First-principles data

Q: What does r2SCAN ΔSCF on r2SCAN+rVV10 geometries give for a Cl atom (in AlCl3; bonded to Al; one of 6 alike) of reacted Al2Cl6 (split into 2 × AlCl3 (on O)) on OH-terminated α-cristobalite SiO₂(101) bearing 4.9 single Si–OH groups per square nanometer (at a coverage of 0.61/nm²) (remark: its lab check passed, but had no case like this; other products may be lower)?
A: The Cl 2p3/2 core-electron binding energy (CEBE) from the adsorbate-free substrate's vacuum level on a scale anchored to one measured line is 204.78 eV.

Q: What does PBEsol ΔSCF on r2SCAN+rVV10 geometries give for a Cl atom (bonded to Hf of the surface) of the adsorbed product of the step SiMe3Cl → SiMe3* + Cl* on clean (-111) face of HfO₂ in the monoclinic phase (at a coverage of 0.76/nm²) (remark: its lab check passed, but had no case like this; the product may have lower forms)?
A: The Cl 2p3/2 core-electron binding energy (CEBE) from the adsorbate-free substrate's vacuum level on a scale anchored to one measured line is 202.82 eV.

Q: What does r2SCAN ΔSCF on r2SCAN+rVV10 geometries give for a Cl atom (bonded to 3 Ir of the surface) of reacted ClF3 (split into Cl (on Ir) and 3 × F (on Ir)) on O-covered Ir(111) (0.25 ML, fcc sites, 2×2) (at a coverage of 0.98/nm²) (remark: its lab check passed, but had no case like this; other products may be lower)?
A: The Cl 2p3/2 binding energy (referenced to the Fermi level, calibrated to one measured line) is 198.01 eV.

Q: What does RPBE ΔSCF on r2SCAN+rVV10 geometries give for a Cl atom (bonded to 3 Mo of the surface; one of 3 alike) of reacted SiHCl3 (split into SiH (on Mo) and 3 × Cl (on Mo)) on bare Mo(110) (coverage 0.89 per nm²) (remark: its lab check passed, but had no case like this; other products may be lower)?
A: The Cl 2p3/2 binding energy (referenced to the Fermi level, calibrated to one measured line) is 199.44 eV.

Q: What does HSE06 ΔSCF on r2SCAN+rVV10 geometries give for a Cl atom (in Cl4Si2; bonded to Si; one of 4 alike) of the adsorbed product of the step O-H* + O-Si(SiCl3)Cl2* → (O)2Si(SiCl3)Cl* + HCl (earlier: Si2Cl6 binds at O-H and loses Cl as HCl; SiCl3 = trichlorosilyl) on amorphous InGaZnO₄ surface at a coverage of 6.9 OH per nm² (at a coverage of 0.86/nm²) (remark: its lab check passed, but had no case like this; one small patch, and a learned potential made the glass; the surface is metastable, as it has a lower form; the product may have lower forms)?
A: The Cl 2p3/2 core-electron binding energy (CEBE) from the adsorbate-free substrate's vacuum level on a scale anchored to one measured line is 205.28 eV.

Task: estimate the PBEsol ΔSCF on r2SCAN+rVV10 geometries result for a Cl atom (in Cl4Mo; bonded to Mo, and to 2 Ni of the surface) of reacted MoCl5 (split into Cl4Mo (on Ni and Si) and Cl (on Si)) on bare NiSi (010) substrate (Pnma axes, b < a, c) (at a coverage of 0.89/nm²) (remark: its lab check passed, but had no case like this; the thin slab distorts; the surface is metastable, as it has a lower form; other products may be lower).
Answer: Cl 2p3/2 binding energy (referenced to the Fermi level, calibrated to one measured line) 198.52 eV

Q: What does HSE06 ΔSCF on r2SCAN+rVV10 geometries give for a Cl atom (in Cl3Zr; bonded to Zr; accepting an H bond from N; one of 2 alike) of the adsorbed product of the step N-H* + ZrCl4 → N-ZrCl3* + HCl on β-Si3N4(0001) with 6.0 NH2 and 6.0 NH per nm² (coverage 0.67 per nm²) (remark: its lab check passed, but had no case like this; the product may have lower forms)?
A: The Cl 2p3/2 core-electron binding energy (CEBE) from the adsorbate-free substrate's vacuum level on a scale anchored to one measured line is 201.53 eV.

Q: What does r2SCAN ΔSCF on r2SCAN+rVV10 geometries give for a Cl atom (bonded to Ga; one of 3 alike) of intact adsorbed GaCl3 on Si(100)-(2×1), with one H on each dimer atom (coverage 0.85 per nm²) (remark: its lab check passed, but had no case like this; at best metastable, as a reacted form is lower)?
A: The Cl 2p3/2 core-electron binding energy (CEBE) from the adsorbate-free substrate's vacuum level on a scale anchored to one measured line is 203.80 eV.

Task: estimate the r2SCAN ΔSCF on r2SCAN+rVV10 geometries result for a Cl atom (bonded to Mo; accepting an H bond from O; one of 3 alike) of intact adsorbed MoCl5 on TiN(111), with a full layer of O in the places of the next N, and H on one O in three (coverage 1.08 per nm²) (remark: its lab check passed, but had no case like this; an idealized termination; may be in another magnetic state; a bond of the surface opens).
Answer: Cl 2p3/2 binding energy (referenced to the Fermi level, calibrated to one measured line) 197.59 eV

Task: estimate the HSE06 ΔSCF on r2SCAN+rVV10 geometries result for a Cl atom (bonded to Si, and to Al of the surface) of intact adsorbed SiHCl3 on Al₂O₃(0001) (α phase, clean surface) (at a coverage of 0.73/nm²) (remark: its lab check passed, but had no case like this; at best metastable, as a reacted form is lower; a bond of the surface opens).
Answer: Cl 2p3/2 core-electron binding energy (CEBE) from the adsorbate-free substrate's vacuum level on a scale anchored to one measured line 204.92 eV

Task: estimate the RPBE ΔSCF on r2SCAN+rVV10 geometries result for a Cl atom (in ClSi; bonded to Si) of reacted SiCl2 (split into ClSi (on Ru) and Cl (on Ru)) on bare Ru(0001) (coverage 0.99 per nm²) (remark: its lab check passed, but had no case like this; other products may be lower).
Answer: Cl 2p3/2 binding energy (referenced to the Fermi level, calibrated to one measured line) 198.90 eV

Q: What does PBEsol ΔSCF on r2SCAN+rVV10 geometries give for a Cl atom (bonded to Zr of the surface; accepting an H bond from O; one of 2 alike) of reacted SiH2Cl2 (split into SiH2 (on O) and 2 × Cl (on Zr)) on ZrO₂(-111) (monoclinic, hydroxylated, bridging OH at 4.5 nm⁻²) (at a coverage of 0.75/nm²) (remark: its lab check passed, but had no case like this; other products may be lower)?
A: The Cl 2p3/2 core-electron binding energy (CEBE) from the adsorbate-free substrate's vacuum level on a scale anchored to one measured line is 202.35 eV.